Relaxed structures from a DFT study of these cases:
- interstitial O in ZrAl (Cmcm)
- interstitial O next to a vacancy of Zr in ZrAl (Cmcm)
- off-center O on Al's site in ZrAl (Cmcm)
- O at a vacancy of Al near Al on Zr's site in ZrAl (Cmcm)

They can include metastable forms and reference structures, such as a clean host or a free molecule. Learned potentials proposed many of the starting structures, and made any amorphous part.

A periodic cell (Al96OZr95), relaxed in r2SCAN:
192
Lattice="0 0 -17.0987 10.111 -10.9044 -8.5494 -10.111 -10.9044 8.5494" pbc="T T T"
Zr 6.685 -12.673 -22.442
Al 8.262 -10.172 -22.442
Zr 5.038 -14.631 -20.288
Al 5.025 -11.689 -20.295
Al 8.421 -11.69 -20.345
Zr 6.704 -9.162 -20.269
Al 8.575 -10.101 -18.267
Zr 6.761 -12.625 -18.186
Al 5.022 -10.142 -18.159
Zr 1.686 -7.197 -18.169
Zr 5.059 -7.208 -18.16
Al 3.389 -4.695 -18.162
Zr 1.691 -18.123 -18.077
Al 3.35 -15.588 -18.146
Zr 3.367 -12.65 -18.135
Al 1.684 -10.137 -18.149
Zr 5.105 -14.605 -16.057
Al 8.495 -11.664 -16.08
Zr 6.8 -9.18 -16.101
Al -0.078 -17.149 -16.01
Al 3.43 -17.111 -16.007
Zr 1.675 -14.638 -15.976
Al 1.672 -11.695 -16.013
Al 5.101 -11.678 -16.028
Zr -0.018 -9.182 -16.013
Zr 3.376 -9.194 -15.998
Al 3.371 -6.258 -16.04
Al 0.007 -6.241 -16.028
Zr 1.703 -3.741 -16.025
Zr 0.172 -20.189 -15.634
O 1.734 -19.917 -13.893
Zr -1.752 -18.099 -13.893
Zr 1.668 -17.823 -13.893
Al -3.376 -15.584 -13.893
Al -0.135 -15.522 -13.893
Al 3.481 -15.502 -13.893
Zr -3.39 -12.652 -13.893
Zr -0.053 -12.62 -13.893
Zr 3.399 -12.608 -13.893
Zr 6.806 -12.634 -13.893
Al -1.761 -10.118 -13.893
Al 1.663 -10.145 -13.893
Al 5.149 -10.12 -13.893
Al 8.448 -10.119 -13.893
Zr -1.688 -7.181 -13.893
Zr 1.683 -7.224 -13.893
Zr 5.057 -7.205 -13.893
Al 3.35 -4.791 -13.893
Al -3.405 -4.693 -13.893
Al 0.034 -4.691 -13.893
Zr 0.078 -1.722 -13.893
Zr 0.172 -20.189 -12.151
Al -0.078 -17.149 -11.775
Al 3.43 -17.111 -11.779
Zr -5.062 -14.604 -11.76
Zr 1.675 -14.638 -11.809
Al 1.672 -11.695 -11.772
Al 5.101 -11.678 -11.758
Zr -0.018 -9.182 -11.772
Zr 3.376 -9.194 -11.787
Al -3.376 -6.231 -11.757
Al 0.007 -6.241 -11.757
Zr -1.667 -3.723 -11.797
Zr 1.703 -3.741 -11.761
Al -3.393 -17.122 -11.742
Zr -1.732 -14.604 -11.718
Zr 5.105 -14.605 -11.729
Al -5.042 -11.652 -11.744
Al -1.744 -11.68 -11.733
Al 8.495 -11.664 -11.706
Zr -3.406 -9.163 -11.686
Zr 6.8 -9.18 -11.684
Al 3.371 -6.258 -11.745
Zr 1.691 -18.123 -9.708
Zr -6.753 -12.682 -9.721
Zr 3.367 -12.65 -9.65
Zr 0.07 -1.752 -9.699
Zr -1.701 -18.079 -9.608
Al -3.41 -15.571 -9.596
Al 0.014 -15.595 -9.636
Al 3.35 -15.588 -9.639
Zr 0.004 -12.656 -9.629
Zr 6.761 -12.625 -9.599
Al -1.658 -10.147 -9.605
Al 1.684 -10.137 -9.636
Al 5.022 -10.142 -9.626
Zr -5.051 -7.181 -9.605
Zr -1.685 -7.21 -9.629
Zr 1.686 -7.197 -9.616
Zr 5.059 -7.208 -9.625
Al -3.33 -4.672 -9.636
Al -0.013 -4.687 -9.631
Al 3.389 -4.695 -9.624
Zr -3.434 -12.612 -9.544
Al -8.403 -10.122 -9.504
Al -5.194 -10.107 -9.541
Al 8.575 -10.101 -9.519
Zr 0.033 -20.054 -7.494
Al -3.379 -17.138 -7.473
Al 0.038 -17.138 -7.503
Al 3.341 -17.147 -7.505
Zr -1.682 -14.638 -7.483
Zr 1.689 -14.613 -7.492
Zr 5.038 -14.631 -7.497
Al -1.653 -11.703 -7.461
Al 1.7 -11.683 -7.495
Al 5.025 -11.689 -7.49
Zr -3.355 -9.191 -7.515
Zr 0.011 -9.176 -7.474
Zr 3.363 -9.172 -7.485
Zr 6.704 -9.162 -7.517
Al -3.329 -6.221 -7.491
Al -0.006 -6.231 -7.485
Al 3.374 -6.233 -7.48
Zr -1.667 -3.696 -7.49
Zr 1.683 -3.716 -7.5
Zr -5.08 -14.625 -7.438
Al -8.229 -11.749 -7.401
Al -5.246 -11.693 -7.42
Al 8.421 -11.69 -7.441
Zr -6.879 -9.137 -7.111
Zr -1.658 -18.086 -5.343
Zr 1.685 -18.108 -5.343
Al -3.359 -15.591 -5.343
Al 0.023 -15.595 -5.343
Al 3.359 -15.594 -5.343
Al -6.732 -12.987 -5.343
Zr 0.045 -12.66 -5.343
Zr 3.362 -12.655 -5.343
Zr -3.439 -12.647 -5.343
Al -4.874 -10.107 -5.343
Al -1.684 -10.15 -5.343
Al 1.7 -10.14 -5.343
Al 5.046 -10.138 -5.343
Zr -4.986 -7.155 -5.343
Zr -1.678 -7.211 -5.343
Zr 1.68 -7.201 -5.343
Zr 5.06 -7.204 -5.343
Al -3.34 -4.669 -5.343
Al 0.008 -4.684 -5.343
Al 3.358 -4.674 -5.343
Zr -0.01 -1.747 -5.343
Zr -6.879 -9.137 -3.576
Al -8.229 -11.749 -3.286
Al -5.246 -11.693 -3.267
Zr 0.033 -20.054 -3.193
Al -3.379 -17.138 -3.214
Al 0.038 -17.138 -3.183
Al 3.341 -17.147 -3.181
Zr -5.08 -14.625 -3.249
Zr -1.682 -14.638 -3.204
Zr 1.689 -14.613 -3.194
Al -1.653 -11.703 -3.226
Al 1.7 -11.683 -3.192
Zr -3.355 -9.191 -3.172
Zr 0.011 -9.176 -3.213
Zr 3.363 -9.172 -3.202
Al -3.329 -6.221 -3.196
Al -0.006 -6.231 -3.202
Al 3.374 -6.233 -3.207
Zr -1.667 -3.696 -3.197
Zr 1.683 -3.716 -3.187
Al -8.403 -10.122 -1.183
Zr -1.701 -18.079 -1.079
Al -3.41 -15.571 -1.091
Al 0.014 -15.595 -1.051
Zr 0.004 -12.656 -1.058
Zr -3.434 -12.612 -1.143
Al -5.194 -10.107 -1.146
Al -1.658 -10.147 -1.081
Zr -5.051 -7.181 -1.082
Zr -1.685 -7.21 -1.058
Al -3.33 -4.672 -1.051
Al -0.013 -4.687 -1.056
Zr -6.753 -12.682 -0.965
Zr 0.07 -1.752 -0.987
Zr -1.732 -14.604 1.031
Al -1.744 -11.68 1.046
Zr -3.406 -9.163 0.999
Al -3.393 -17.122 1.055
Zr -5.062 -14.604 1.073
Al -8.468 -11.663 1.057
Al -5.042 -11.652 1.057
Zr -6.773 -9.179 1.063
Al -3.376 -6.231 1.071
Zr -1.667 -3.723 1.111
Zr -6.742 -12.617 3.206
Al -8.443 -10.14 3.206
Al -5.046 -10.112 3.206
Zr -5.078 -7.185 3.206
Zr -6.773 -9.179 5.349
Al -8.468 -11.663 5.355

A periodic cell (Al96OZr95), relaxed in r2SCAN:
192
Lattice="0 0 -17.0987 10.111 -10.9044 -8.5494 -10.111 -10.9044 8.5494" pbc="T T T"
Zr 6.7 -12.652 -22.451
Al 8.371 -10.132 -22.436
Zr 5.054 -14.615 -20.31
Al 5.055 -11.675 -20.291
Al 8.381 -11.679 -20.313
Zr 6.73 -9.158 -20.28
Al 3.367 -15.564 -18.175
Zr 6.748 -12.633 -18.15
Al 1.667 -10.143 -18.181
Al 5.051 -10.124 -18.154
Al 8.472 -10.134 -18.175
Zr 1.641 -7.214 -18.208
Al 3.302 -4.674 -18.162
Zr 1.704 -18.107 -18.143
Zr 3.371 -12.635 -18.149
Zr 5.055 -7.177 -18.121
Al 1.615 -11.7 -16.051
Zr -0.047 -9.184 -16.075
Zr 0.038 -20.109 -15.973
Al -0.027 -17.146 -16.039
Al 3.389 -17.091 -16.036
Zr 1.679 -14.623 -16.037
Zr 5.059 -14.605 -16.035
Al 5.07 -11.675 -16.028
Al 8.489 -11.69 -16.028
Zr 3.347 -9.202 -16.028
Zr 6.772 -9.185 -16.039
Al 3.246 -6.3 -16.049
Al -0.006 -6.24 -16.034
Zr 1.649 -3.72 -16.024
Zr -1.699 -18.094 -13.883
Zr 1.708 -18.086 -13.921
Al -3.386 -15.581 -13.879
Al -0.007 -15.592 -13.909
Al 3.373 -15.557 -13.899
Zr -0.037 -12.655 -13.872
Zr -3.378 -12.647 -13.87
Zr 3.363 -12.623 -13.921
Zr 6.757 -12.642 -13.904
Al -1.678 -10.151 -13.89
Al 1.633 -10.148 -13.91
Al 5.078 -10.12 -13.904
Al 8.436 -10.138 -13.876
Zr -1.695 -7.201 -13.899
Zr 1.636 -7.235 -13.869
Zr 5.048 -7.176 -13.945
Al 3.27 -4.792 -13.901
Al -3.369 -4.681 -13.893
Al -0.019 -4.688 -13.889
Zr 0.038 -1.716 -13.832
Zr 0.039 -20.126 -11.805
Al 0.028 -17.156 -11.773
Al 3.355 -17.089 -11.76
Zr -1.667 -14.635 -11.765
Zr 1.679 -14.61 -11.774
Zr 5.056 -14.615 -11.753
Al 1.699 -11.677 -11.77
Al 5.066 -11.678 -11.77
Zr 3.366 -9.18 -11.786
Zr 6.745 -9.152 -11.752
Zr -3.359 -9.146 -11.778
Al -3.352 -6.216 -11.751
Al 3.374 -6.243 -11.757
Zr -1.679 -3.702 -11.76
Zr 1.679 -3.721 -11.762
Al -3.386 -17.126 -11.741
Zr -5.057 -14.606 -11.707
Al -5.045 -11.688 -11.687
Al -1.734 -11.693 -11.71
Al 8.41 -11.676 -11.732
Zr -0.007 -9.173 -11.744
Al -0.03 -6.231 -11.744
Zr 0.036 -1.736 -9.678
Zr -1.659 -18.106 -9.641
Zr 1.697 -18.104 -9.611
Al -3.31 -15.584 -9.606
Al 0.031 -15.602 -9.635
Al 3.361 -15.568 -9.612
Zr 0.045 -12.661 -9.646
Zr 3.376 -12.634 -9.629
Zr 6.739 -12.638 -9.601
Al -8.4 -10.162 -9.594
Al -5.023 -10.066 -9.618
Al -1.689 -10.117 -9.602
Al 1.705 -10.127 -9.626
Al 5.045 -10.131 -9.631
Al 8.44 -10.122 -9.598
Zr -5.06 -7.16 -9.631
Zr -1.691 -7.186 -9.59
Zr 1.691 -7.182 -9.624
Zr 5.053 -7.202 -9.627
Al -3.366 -4.667 -9.622
Al -0.004 -4.672 -9.615
Al 3.403 -4.661 -9.639
Zr -6.557 -12.606 -9.357
Zr -3.431 -12.582 -9.38
O -4.847 -12.834 -7.86
Zr -6.735 -9.086 -7.565
Al -3.284 -17.166 -7.482
Al 0.007 -17.136 -7.481
Al 3.376 -17.133 -7.475
Zr -5.126 -14.818 -7.486
Zr -1.597 -14.619 -7.488
Zr 1.674 -14.612 -7.476
Zr 5.058 -14.61 -7.479
Al 1.699 -11.677 -7.48
Al 5.04 -11.671 -7.486
Al 8.432 -11.687 -7.458
Al -1.526 -11.649 -7.49
Zr 3.377 -9.159 -7.483
Zr 6.727 -9.164 -7.491
Zr 0.036 -9.142 -7.481
Al -3.392 -6.222 -7.482
Al 0.013 -6.218 -7.477
Al 3.382 -6.22 -7.484
Zr -1.686 -3.716 -7.483
Zr 1.699 -3.721 -7.477
Zr 0.006 -20.061 -7.448
Al -8.48 -11.697 -7.426
Zr -3.4 -9.183 -7.448
Zr -3.698 -12.497 -5.853
Al -3.338 -15.523 -5.392
Al -1.691 -10.154 -5.378
Al -5.285 -10.104 -5.385
Zr -1.71 -7.203 -5.371
Zr -1.665 -18.096 -5.319
Zr 1.685 -18.11 -5.34
Al 0.017 -15.599 -5.33
Al 3.365 -15.581 -5.345
Al -6.929 -12.962 -5.348
Zr 0.034 -12.663 -5.315
Zr 3.386 -12.639 -5.344
Al -8.278 -10.126 -5.33
Al 1.71 -10.126 -5.34
Al 5.055 -10.127 -5.336
Zr -5.069 -7.162 -5.341
Zr 1.697 -7.182 -5.331
Zr 5.055 -7.194 -5.338
Al -3.371 -4.673 -5.343
Al -0.009 -4.679 -5.346
Al 3.389 -4.674 -5.329
Zr 0.025 -1.737 -5.273
Zr -5.097 -14.587 -3.331
Al -5.225 -11.693 -3.311
Al -1.843 -11.737 -3.323
Zr -3.456 -9.193 -3.29
Zr 0.021 -20.093 -3.192
Al -3.41 -17.108 -3.239
Al 0.025 -17.143 -3.19
Al 3.353 -17.12 -3.208
Zr -1.698 -14.647 -3.208
Zr 1.681 -14.605 -3.206
Al -8.259 -11.691 -3.217
Al 1.721 -11.679 -3.208
Zr -0.029 -9.205 -3.221
Zr 3.375 -9.161 -3.193
Al -3.366 -6.234 -3.211
Al -0.04 -6.243 -3.225
Al 3.389 -6.222 -3.191
Zr -1.683 -3.706 -3.203
Zr 1.676 -3.73 -3.212
Zr -6.743 -9.074 -3.097
Zr -1.715 -18.078 -1.09
Al -3.435 -15.572 -1.101
Al 0.002 -15.584 -1.071
Zr -3.441 -12.655 -1.113
Zr -0.064 -12.631 -1.15
Al -1.779 -10.154 -1.126
Al -8.45 -10.141 -1.05
Al -5.027 -10.14 -1.068
Zr -5.067 -7.188 -1.08
Zr -1.697 -7.212 -1.076
Al -3.371 -4.681 -1.07
Al -0.02 -4.695 -1.075
Zr 0.004 -1.752 -1.062
Zr -6.722 -12.629 -0.984
Zr -1.716 -14.63 1.046
Al -1.724 -11.699 1.042
Al -3.386 -17.126 1.065
Zr -5.056 -14.605 1.081
Al -8.466 -11.687 1.09
Al -5.012 -11.664 1.084
Zr -6.742 -9.188 1.061
Zr -3.361 -9.159 1.089
Al -3.383 -6.227 1.065
Zr -1.688 -3.718 1.073
Zr -6.714 -12.641 3.196
Al -8.402 -10.149 3.234
Al -5.056 -10.134 3.223
Zr -5.05 -7.186 3.225
Zr -6.728 -9.148 5.349
Al -8.312 -11.718 5.41
